DFT results

HISS run on Rh2CoAl3 (P4/mmm) finished: DOS within ~0.2 eV of EF = 0.160 states/eV per atom, spin polarization near the Fermi level = 27.24 %, largest atomic spin magnetic moment = 1.391 Bohr magnetons
HISS+SOC run on NbPt (Pmma) finished: computed bandgap = 0.00 eV; vs experiment: NbPt (phase not stated): band gap = 0 eV (a metal, no gap)
PET-OMAD-S (machine-learned potential) run on Ga2BP3 (P3m1) finished: Hill shear modulus = 57.08 GPa, isotropic Young's modulus in the Voigt–Reuss–Hill (VRH) scheme = 143.3 GPa, second-order elastic constant C11 = 170.2 GPa, second-order elastic constant C12 = 58.06 GPa, second-order elastic constant C13 = 51.30 GPa, second-order elastic constant C33 = 220.2 GPa
PET-OMat-S (machine-learned potential) run on V3Ta5 (P4/mmm) finished: average volume per atom = 16.5 A^3/atom
WC run on SnSi7 (P3m1), -0.8% uniaxial strain parallel to [1-100] finished: DOS within ~0.2 eV of EF = 0.102 states/eV per atom
PBEsol run on Li2MgSiSe4 (I-4) finished: lowest q = 0 optical phonon frequency ν_opt (minus sign if imaginary) = 61.69 1/cm, one-third of the trace of the high-frequency dielectric tensor = 5.000, mean long-wavelength refractive index = 2.236, birefringence n∥ − n⊥ relative to the optic axis = 0.053
vdW-DF2 run on Co2AlGe2 (P-3m1), +1% biaxial strain in the (0001) plane finished: DOS within ~0.2 eV of EF = 0.403 states/eV per atom, elastic strain energy = 1.230 meV/atom, mean in-plane normal stress in the tension-positive convention = 1.447 GPa
OFR2 run on Pb2AlTaO6 (Fm-3m), -3% biaxial strain in the (001) plane finished: elastic strain energy = 23.97 meV/atom, mean in-plane normal stress in the tension-positive convention = -11.02 GPa